- V₅P₃N in P6₃/mcm: r²SCAN, from the Fermi surface average unscreened plasma frequency 2.45 eV
- Zr2AlN in P63/mmc: r²SCAN, from the Fermi surface average unscreened plasma frequency 4.11 eV
- Ba₂SnSbO₆ in Fm3̄m: r²SCAN+rVV10, from the Fermi surface average unscreened plasma frequency 3.66 eV
- Ge2AsSe in R-3m: r²SCAN, from the Fermi surface average unscreened plasma frequency 7.34 eV
- ScIn₄S₇ in C2/m: r²SCAN+rVV10, from the Fermi surface average unscreened plasma frequency 1.94 eV
- TaPd₂ in Immm: r²SCAN+rVV10, from the Fermi surface average unscreened plasma frequency 5.64 eV
- Pa₃Tc₂RhSn₃ in P6̄: r²SCAN, from the Fermi surface average unscreened plasma frequency 2.00 eV
- Sc₁₅Os₅C₁₉ in Cm: r²SCAN+rVV10, from the Fermi surface average unscreened plasma frequency 2.16 eV
- AlGe₃O₈ in Immm: r²SCAN, from the Fermi surface average unscreened plasma frequency 1.95 eV
- Ba₃P in R3̄m: r²SCAN+rVV10, from the Fermi surface average unscreened plasma frequency 0.49 eV
- SrCa3Al2Ge2O12 in R3m: r²SCAN+rVV10, from the Fermi surface average unscreened plasma frequency 2.36 eV
- Pa₃Ru₂RhSn₃ in P6̄2m: r²SCAN, from the Fermi surface average unscreened plasma frequency 1.88 eV